First-principles data

amorphous GeSe2, reaction Se-Se + H2S → Se-SH + H-Se of one molecule with one Se-Se bond, at one 2.34 Å bond picked for a low transition state and for a low product, with the attacked Se bonded to 1 Se and 1 Ge, and the leaving Se to 1 Se and 1 Ge at an angle of 101° to the bond by PBE0-D3(BJ) on r2SCAN+rVV10 geometries (remark: a learned potential made the glass; a higher saddle may lie on the way) => computed Γ-point band gap of the cell at the transition state 2.50 eV
non-crystalline Si2N2O with surface densities of 1.7 NH2, 3.4 OH and 3.4 NH per nm², after adsorbing 3.4 HF per nm², 1.18 nm² supercell by r2SCAN+rVV10 (remark: a rebuilt layer, which a real surface needn't reach; from a provisional projection; one patch of a glass that a learned potential made; the starting surface has a lower form) => mean ICOHP in the starting surface of the nitrogen–silicon back bonds that remain intact, surface N subsequently bonded to 1 added H -8.17 eV, bond-averaged ICOHP for intact back bonds from surface N with 1 added H to neighboring Si, after modification -8.61 eV
SiH2Cl(ads) on Si-terminated t-WSi2(112) (W precoverage = 18.5 nm⁻²), supercell area of 1.24 nm² by optB88-vdW//rev-vdW-DF2 (remark: the same calculation in rev-vdW-DF2 missed its lab check on clean surfaces; an adsorbed state may be short-lived; the layer is metastable) => formation energy E_f with respect to gaseous SiH4, HCl and H2 -3.76 eV, shift in adsorption energy vs. the clean surface (positive if weaker) -2.00 eV
CHOH* dissociation to COH* and H* on C54-phase TiSi2(131) with mixed Si/Ti termination (indexed with a < b < c) by RPBE//rev-vdW-DF2 (remark: not checked against measurements) => ΔE of reaction with adsorbates at infinite separation 0.38 eV
InGaZnO4 (P2/m), interstitial O next to interstitial O, with its cations ordered, net spin 1 μB at charge +1 and 0 μB at charge 0 by DD-r2SCAN (remark: one charge is never the lowest (negative U); the pair isn't bound at some charges; one vibration describes it poorly; the carrier changes its orbital on the way; from an extrapolated curve; such barriers missed their lab check, and real ones can be far lower) => classical hole-capture energy barrier from the crossing of the configuration-coordinate curves, initial charge 0 0.00 eV
beta-Si3N4 (P6_3/m), carbon on the silicon site neighboring germanium on the silicon site, charge -1, spin 1/2, about C1 symmetry, nucleus: Si with 4 N at 1.73 to 1.75 Å, 2.71 Å from the atom with the most spin by HSE06 (remark: the isotropic part lacks core polarization) => Fermi-contact hyperfine coupling a for silicon-29 -21.6 MHz, A_dip(²⁹Si) (A∥ = A_iso + 2A_dip) -2.23 MHz
amorphous MgSiO3 network, reaction Mg-O + NH3 → Mg-NH2 + H-O of one molecule with one Mg-O bond, at one 1.97 Å bond picked for a low transition state, with the attacked Mg bonded to 4 O, and the leaving O to 1 Si and 2 Mg at angles of 91° and 141° to the bond, with the molecule beside it, before it reacts by r2SCAN+rVV10 (remark: a learned potential made the glass; other bonds change too) => Bader charge on the attacked Mg atom 1.68 e, Bader charge of the leaving oxygen -1.63 e, QTAIM charge of the molecule's N atom -1.40 e, Bader charge of the transferred hydrogen 0.43 e
hydroxylated (101) face of α-cristobalite (SiO2) bearing 4.9 Q³ silanols per nm², etch step (*O)3SiF + Cl2(g) → (*O)2SiClF + *OCl (Cl2 breaking the Si-O back bond), cell area 1.63 nm² by RPBE//r2SCAN+rVV10 (remark: r2SCAN+rVV10 missed its lab check on barriers; a lower path may exist) => activation energy from the adsorbed state 3.65 eV, E(TS) − E(separated reactants) 3.73 eV, reverse activation barrier 0.94 eV, overall activation energy (maximum energy increase from any state to any subsequent state) 3.73 eV
Pca2₁ HfO2 with 6.25% Gd on cation sites, compensated by vacancies on 1.56% of O sites, 0% biaxial strain relative to the polar phase's (001) plane, lowest-energy orientation for this phase, one Hf30Gd2O63 SQS cell by r²SCAN (remark: not checked against measurements) => pseudocubic lattice parameter, shortest axis 5.049 angstrom, median of the three pseudocubic lattice parameters 5.092 angstrom, pseudocubic long-axis length 5.267 angstrom
adsorbate-free monoclinic HfO2(-111), band of the antisymmetric C-H stretch of CH3 bonded to N (the highest in wavenumber of 3 such; 2 modes per cell) at the reacting site after the step SiMe2(NMe2)2 → SiMe2(NMe2)* + NMe2*, 1.3 nm² surface cell by r2SCAN+rVV10 (remark: not checked against measurements; the product may have lower forms) => per-cell infrared absorption intensity for light polarized normal to the surface 3.1 km/mol
amorphous ternary oxide containing gallium and zinc in a mole ratio of 1 to 2, Zn atom (bonded to 3 O and 1 H; to 4 O without the defect; 1.73 Å from the defect) at an O vacancy with one H 2.1 Å away (charge +1; as H on metal; the missing O was bonded to 3 Ga; the metals nearest to the vacant site are Ga at 1.9 Å, Ga at 2.2 Å, Ga at 2.4 Å, Zn at 2.6 Å and Zn at 2.7 Å) by LAK on r2SCAN geometries (remark: such values missed their lab check; a learned potential made the glass) => nuclear quadrupole coupling constant C_Q of ⁶⁷Zn 20.4 MHz
AuSn (P63/mmc), (10-10) surface, NiAs-type structure, 18.9 Å slab, cut between atomic planes 1.26 Å apart, with Sn outermost on both sides, reconstructed in a cell of 4.36 × 11.21 Å, for the Au atom 1.41 Å below the outermost atom by r²SCAN => Bader charge -0.64 e, shortest gold-tin distance 2.772 angstrom
Al (Fm-3m), kink in the A step (close-packed, with a square microfacet) on the (111) surface, using the kinked (15 13 23) surface without reconstruction, kink separation 12.8 Å, terraces of width 9.3 Å by r2SCAN+rVV10 on rescaled PBEsol geometries (remark: this method missed its lab check; not converged with the slab's thickness or the k-mesh) => formation energy per kink 77 meV, average distance between independent, thermally generated kinks as estimated at 25 °C 3.1 nm, average distance between independent, thermally generated kinks as estimated at 200 °C 1.2 nm, average distance between independent, thermally generated kinks as estimated at 400 °C 0.82 nm
free-standing (001) slab of tetragonal (P42/nmc) ZrO2 with 6 cation layers, indexed using lattice parameters 3.6, 3.6 and 5.2 Å, applied biaxial strain of +3%, nothing adsorbed, symmetry-restricted geometry by r2SCAN+rVV10 (remark: not checked against measurements; keeps its phase only while its symmetry is held) => E_rel with respect to the lowest minimum located for this film 91 meV per cation
amorphous ternary oxide containing indium and gallium in a mole ratio of 2 to 1, Ga atom (with a share of the trapped electrons; neighbours O at 1.86, 1.87 and 1.99 Å; nearest metal In at 2.64 Å; 4.09 Å from the defect) at interstitial H (charge -1; as a hydroxyl; nearest metals In at 2.5 Å, Ga at 2.6 Å, In at 2.6 Å, In at 2.7 Å and In at 3.3 Å) by HSE06 ΔSCF on r2SCAN geometries (remark: not checked against measurements; a learned potential made the glass; metals trap two of the electrons, and in HSE06 such forms are almost never as stable as charge +1; without the cell's charged background, about 0.2 eV higher per unit of positive charge) => Ga 2p chemical shift in binding energy, referenced to the average of all Ga sites in the defect-free film -0.91 eV
reaction AlH(CH3)2* → AlH(CH3)* + CH3* on the Al/Co termination of CoAl(110) precovered by CH2CHCH2 at 3.3 per nm², supercell area of 0.91 nm² by rev-vdW-DF2 (remark: this method missed its lab check on clean surfaces' barriers; the saddle has no imaginary mode on a rigid slab; the barrier may be too low, as DFT didn't follow the whole path) => intrinsic activation energy of the surface step, from the adsorbed reactant 1.11 eV, reverse activation barrier from the separately adsorbed products 1.84 eV, energy of the activated complex relative to the reactant in the gas phase -1.28 eV
the reaction CH3OH* → CH2OH* + H* on Ru(0001) precovered with 11.8 F per nm², 1.02 nm² cell by r2SCAN+rVV10//rev-vdW-DF2 (remark: the same calculation in rev-vdW-DF2 missed its lab check on clean surfaces' barriers; the layer rearranges into a higher form than its reference, and a lower one may exist; the barrier may be too high, as the path starts above the reactants' lowest state) => reverse activation barrier from the separately adsorbed products 0.17 eV
single F adatom on bare rutile TiO2(110) by transition-state theory on r2SCAN+rVV10 (remark: this method missed its lab check on barriers; it may desorb before it hops; the search for paths was incomplete; a saddle lies slightly off the traced path; may depend on the cell and k-mesh; depends on the slab's thickness) => per-path rate constant for hopping in the lowest-barrier direction at 25 °C 1e-09 s⁻¹, per-path rate constant for hopping in the lowest-barrier direction at 100 °C 2.3e-05 s⁻¹, per-path rate constant for hopping in the lowest-barrier direction at 250 °C 2.1 s⁻¹, per-path rate constant for hopping in the lowest-barrier direction at 400 °C 1200 s⁻¹
amorphous ternary oxide containing gallium and zinc in a mole ratio of 1 to 1, O atom (bonded to 2 Ga and 2 Zn; to 2 Ga and 1 Zn without the defect; 3.81 Å from the defect) at an O vacancy (charge +2; the missing O was bonded to 1 Ga and 3 Zn; nearest metals Ga at 2.2 Å, Zn at 2.7 Å, Zn at 2.8 Å, Zn at 2.8 Å and Zn at 3.1 Å) by LAK on r2SCAN geometries (remark: such values missed their lab check; a learned potential made the glass; includes a lasting rearrangement of the glass; the sign means little, as η is near 1) => oxygen-17 quadrupolar coupling C_Q 4.84 MHz
clean Si(100)-p(2×2) asymmetric-dimer surface after addition of 10.2 Cl/nm², one impact of a neutral 25 eV Xe atom, impinging along the normal, aimed 0.1 Å from the highest Si, with the line 1.85 Å from an Cl atom 1.0 Å over the top and 0.10 Å from an Si atom in the top level, surface at 0 K, depths below the host's highest atom (above it negative) by r2SCAN molecular dynamics (remark: one trajectory, not a mean) => kinetic energy (KE) of the substrate atoms at a simulation time of 1.3 fs 0.00 eV, kinetic energy (KE) of the substrate atoms at a simulation time of 11.6 fs 0.00 eV, kinetic energy (KE) of the substrate atoms at a simulation time of 22.3 fs 0.01 eV, kinetic energy (KE) of the substrate atoms at a simulation time of 33.5 fs 0.31 eV, kinetic energy (KE) of the substrate atoms at a simulation time of 46 fs 3.06 eV, kinetic energy (KE) of the substrate atoms at a simulation time of 51.9 fs 5.99 eV
amorphous 3:2:1 indium-gallium-zinc oxide, In atom (bonded to 4 O; to 5 O without the defect; 2.33 Å from the defect) at an O vacancy holding one H (charge +1; as H on metal; the missing O was bonded to 1 In, 1 Ga and 1 Zn; nearest metals Ga at 1.8 Å, Zn at 1.9 Å, In at 2.3 Å, Ga at 3.2 Å and Ga at 3.5 Å) by HSE06 on r2SCAN geometries (remark: such values missed their lab check, which had only other elements; a learned potential made the glass) => ¹¹⁵In NMR quadrupolar coupling parameter C_Q -221 MHz
amorphous In-Ga-Zn oxide (In:Ga:Zn = 2:3:1), O atom (bonded to 1 In, 1 Ga and 1 Zn; 3.28 Å from the defect) at an O vacancy holding one H (charge +1; as H on metal; the missing O was bonded to 2 In and 2 Ga; nearest metals Ga at 1.9 Å, In at 2.3 Å, Ga at 2.5 Å, In at 2.8 Å and Ga at 3.6 Å) by r²SCAN (remark: not checked against measurements; a learned potential made the glass; without the cell's charged background, about 0.2 eV higher per unit of positive charge; with the core hole its sign may differ) => O 1s binding energy shift without final-state effects, relative to the O average in the defect-free film -0.66 eV, O 1s binding energy shift without final-state effects, relative to the same atom in the absence of the defect 0.08 eV
aqueous oxidation of the Si-C bond in SiF3-CH2SiH3, a cluster model of SiC or SiCO, by the HO2⁻ anion, 3 additional explicit water molecules, 1 M etchant, stepwise oxidation by ωB97M-V/SMD//B3LYP-D4 (remark: this method missed its lab check; probably too high, as this functional overestimates saddles with a long O-O bond) => Gibbs energy of the third transition state relative to the separated reactants (C-O forms, Si-C breaks, O-O breaks and H transfer, 25 °C) 81.7 kJ/mol
gaseous HfCl3(acac), name: (acetylacetonato)trichlorohafnium by binary-encounter-Bethe (BEB) theory on G0W0 levels//ωB97X-D3(BJ) (remark: not checked against measurements) => total ionization cross section at an incident electron energy of 12 eV 0.679 Å², total ionization cross section at an incident electron energy of 15 eV 4.07 Å², total ionization cross section at an incident electron energy of 20 eV 10.6 Å², total ionization cross section at an incident electron energy of 30 eV 20.0 Å², total ionization cross section at an incident electron energy of 50 eV 27.7 Å², total ionization cross section at an incident electron energy of 70 eV 29.4 Å²
interstitial H in amorphous In2O3 (in cells of 150 atoms), q = -1, H attached to an O that binds In at 2.12 Å, 2.13 Å and 2.31 Å, with the second-nearest O 1.63 Å from H by r²SCAN (remark: a learned potential made the glass; this method's wavenumbers just missed their lab check) => harmonic O–H bond-stretching wavenumber 3100 cm⁻¹, O–H bond length 0.994 angstrom, QB(H) 0.61 e
gaseous HfCl3(NHtBu), name: (tert-butylamido)trichlorohafnium by G0W0@ωB97X-D3(BJ)//ωB97X-D3(BJ) (remark: not checked against measurements) => binding energy of the occupied level numbered 7 from the HOMO, degenerate sets counted once 12.9 eV, binding energy of the occupied level numbered 8 from the HOMO, degenerate sets counted once 13.0 eV, binding energy of the occupied level numbered 9 from the HOMO, degenerate sets counted once 13.6 eV, binding energy of the occupied level numbered 10 from the HOMO, degenerate sets counted once 13.8 eV, binding energy of the occupied level numbered 11 from the HOMO, degenerate sets counted once 14.3 eV, binding energy of the occupied level numbered 12 from the HOMO, degenerate sets counted once 14.7 eV
R-type (parallel) bilayer GaSe with the stacking sequence AbbA BccB, out-of-plane pressure of 4 GPa, stacking labeled bottom to top, anions in uppercase by optB86b-vdW (remark: not checked against measurements; sensitive to the choice of valence shells) => interlayer distance between facing atomic planes 2.755 angstrom
ZrF4 in amorphous form, reaction Zr* + F* + HI(g) → ZrI* + HF(g) at a top Zr atom (originally bonded to 6 F), 1.39 nm² supercell by r2SCAN+rVV10 (remark: not checked against measurements; one site of one small amorphous model) => ligand uptake energy (negative = exothermic) 0.37 eV
amorphous 1:1:2 indium-gallium-zinc oxide, O atom (bonded to 2 In and 1 Ga at 1.84 to 2.15 Å), pristine structure from quench run 8 by r2SCAN with semicore states (remark: such values missed their lab check; a learned potential made the glass) => oxygen-17 quadrupolar coupling C_Q 4.45 MHz
ordered Hf0.5Zr0.5O2 (Pc), scandium on the hafnium site neighboring tantalum on the hafnium site, polar orthorhombic phase, Hf and Zr in alternate (001) planes, charge -1, spin 1/2, about C1 symmetry, nucleus: O with 2 Zr at 2.13 to 2.20 Å, 1 Sc at 2.15 Å and 1 Ta at 2.20 Å, 2.2 Å from the atom with the most spin by r2SCAN on HSE06 geometries => nuclear quadrupole coupling constant of ¹⁷O 0.97 MHz, integrated spin magnetization in the atom's Voronoi volume 0.035 electrons
Co(0001) surface, no adsorbates or surface termination groups, reaction SiCl4 → SiCl3* + Cl* (dissociative adsorption), 0.84 nm² supercell by transition-state theory on r2SCAN+rVV10 (remark: this method missed its lab check on barriers) => log10[k(300 °C)/s⁻¹], starting from the adsorbed state 8.9, log10[k(400 °C)/s⁻¹], starting from the adsorbed state 9.4
atomic Nb adsorbed on Si-terminated NbSi2(10-12) precovered with 15.6 Si per nm², supercell area of 1.53 nm² by r2SCAN+rVV10//rev-vdW-DF2 (remark: the same calculation in rev-vdW-DF2 missed its lab check on clean surfaces; the surface itself rearranges; the layer rearranges into a lower form than its reference; an adsorbed state may be short-lived; the layer has a lower arrangement that the search missed; the layer is metastable) => formation energy relative to Nb(s) -1.28 eV, shift in adsorption energy vs. the clean surface (positive if weaker) -1.23 eV